DFT results

formula & case & theory & remark & E$_{FS}$ − E(site⁰) − E(H$_2$, gas) [eV] \\
\hline
O-vacancy defect near the interface of an amorphous La$_2$O$_3$ film on amorphous SiO$_2$ & 1.8 Å into the amorphous La2O3 from interface 1, total charge 0, reaction: the O vacancy + H2 → 2 H on its cations & r²SCAN & one path at one site in one model; the products have a lower arrangement; a lower spin state wasn't relaxed; not checked against measurements & -2.23 \\
V_O defect in the interface region of Al$_2$O$_3$ on Al$_{0.25}$Ga$_{0.75}$N(0001) & 0.8 Å into the amorphous Al2O3 from interface 1, the Ga face, (0001), of Al0.25Ga0.75N against Al2O3, total charge 0, reaction: the O vacancy + H2 → 2 H on its cations & HISS & one path at one site in one model; an end point may not be fully relaxed; the path dips below its end; the products have a lower arrangement; not checked against measurements & 0.46 \\
O vacancy in the interfacial region between an amorphous Al$_2$O$_3$ film and the ZnO(11-20) substrate & 0.5 Å into the amorphous Al2O3 from interface 1, total charge 0, reaction: the O vacancy + H2 → 2 H on its cations & HISS & one path at one site in one model; the products have a lower arrangement; not checked against measurements & -0.13 \\
single oxygen vacancy near the interface between (100)-oriented orthorhombic HfO$_2$ and the amorphous SiO$_2$ beneath it & 0.7 Å into the orthorhombic HfO2 from interface 1, total charge 0, reaction: among the atoms of the O vacancy + H2, a step that breaks O-Si and forms Hf-O and Hf-H & HSE & one path at one site in one model; not checked against measurements & -1.34 \\
O-vacancy defect near the interface of an amorphous Al$_2$O$_3$ film on amorphous InGa$_3$Zn$_2$O$_8$ & 1.9 Å into the amorphous Al2O3 from interface 2, total charge 0, reaction: the O vacancy + H2 → 2 H on its cations & HSE & one path at one site in one model; not checked against measurements & -0.03 \\
regular Hf-O bond near the interface of HfO2 on Si(001) & 1.7 Å into the amorphous HfO2 from interface 1, the upper (001) face of Si against HfO2, total charge 0, reaction: among the atoms of Hf-O + H2, a step that breaks Si-O and H-H and forms Si-H, O-Hf and O-H & HSE & one path at one site in one model; an end point may not be fully relaxed; not checked against measurements & 1.60 \\
O-vacancy defect near the interface of an amorphous HfO$_2$ film on amorphous Al$_2$O$_3$ & 5.5 Å into the amorphous HfO2 from interface 1, total charge 0, reaction: the O vacancy + H2 → 2 H on its cations & r²SCAN & one path at one site in one model; may include a change elsewhere in the stack; not checked against measurements & -1.43 \\
O-vacancy defect near the interface of an amorphous HfO$_2$ film on amorphous In$_2$O$_3$ & 1.0 Å into the amorphous HfO2 from interface 1, total charge 0, reaction: the O vacancy + H2 → 2 H on its cations & HSE & one path at one site in one model; an end point may not be fully relaxed; may include a change elsewhere in the stack; not checked against measurements & -0.23 \\
an O vacancy near the interface of orthorhombic Hf0.5Zr0.5O2(100) on amorphous Al2O3 & 0.0 Å into the amorphous Al2O3 from interface 1, total charge 0, reaction: among the atoms of the O vacancy + H2, a step that breaks Al-H and Al-H and forms Zr-H and Hf-H & RPBE & one path at one site in one model; the products have a lower arrangement; not checked against measurements & -0.45 \\
O-vacancy defect near the interface of an amorphous HfO$_2$ film on amorphous InGa$_3$Zn$_2$O$_8$ & 1.0 Å into the amorphous HfO2 from interface 1, total charge 0, reaction: the O vacancy + H2 → 2 H on its cations & HSE & one path at one site in one model; the H2 is bound to the site; an end point may not be fully relaxed; the path dips below its end; not checked against measurements & -1.40 \\
regular hafnium-oxygen bond near the interface of amorphous HfO$_2$ on amorphous InGaZn$_4$O$_7$ & 0.9 Å into the amorphous HfO2 from interface 1, total charge 0, reaction: Hf-O + H2 → Hf-H + H-O & r2SCAN+rVV10 & one path at one site in one model; an end point may not be fully relaxed; not checked against measurements & 1.42 \\
regular Al-O bond near the interface of Al2O3 on cation-terminated In0.5Ga0.5As(001) & 1.3 Å into the amorphous Al2O3 from interface 1, the upper cation-terminated (001) face of In0.5Ga0.5As against Al2O3, total charge 0, reaction: among the atoms of Al-O + H2, a step that breaks Ga-O, O-Al, O-Al and H-H and forms Ga-H, In-O and O-H & r²SCAN & one path at one site in one model; not checked against measurements & 1.32 \\
O-vacancy defect near the interface of an amorphous SiO$_2$ film on amorphous InGaZnO$_4$ & 3.1 Å into the amorphous InGaZnO4 from interface 2, total charge 0, reaction: the O vacancy + H2 → 2 H on its cations & r2SCAN+rVV10 & one path at one site in one model; an end point may not be fully relaxed; the path dips below its end; not checked against measurements & 0.17 \\
an O vacancy near the interface of HfO2/SiO2 on Si(001) & 1.1 Å into the amorphous HfO2 from interface 2, the first interface of SiO2 with HfO2, total charge 0, reaction: the O vacancy + H2 → 2 H on its cations & HSE & one path at one site in one model; the H2 is bound to the site; not checked against measurements & -1.67 \\
O-vacancy defect near the interface of an amorphous HfO$_2$ film on amorphous InGaZnO$_4$ & 0.1 Å into the amorphous InGaZnO4 from interface 2, total charge 0, reaction: the O vacancy + H2 → 2 H on its cations & HISS & one path at one site in one model; not checked against measurements & 0.24 \\
O vacancy defect near the interface of an amorphous Al$_2$O$_3$ film with a β-Ga$_2$O$_3$(-201) substrate & 3.3 Å into the β-Ga2O3 from interface 1, total charge 0, reaction: the O vacancy + H2 → 2 H on its cations & HISS & one path at one site in one model; not checked against measurements & 0.41 \\
V_O near the a-HfO$_2$/1L-WSe$_2$ interface & 2.0 Å into the amorphous HfO2 from interface 1, total charge 0, reaction: the O vacancy + H2 → 2 H on its cations & HSE06+D3(BJ) & one path at one site in one model; the H2 is bound to the site; not checked against measurements & -2.00 \\
O vacancy near the interface of nitrided SiO2 on Si(001) & 0.2 Å into the amorphous SiO2 from interface 1, total charge 0, reaction: Si-Si + H2 → Si-H + H-Si & HISS & one path at one site in one model; an end point may not be fully relaxed; not checked against measurements & 0.17 \\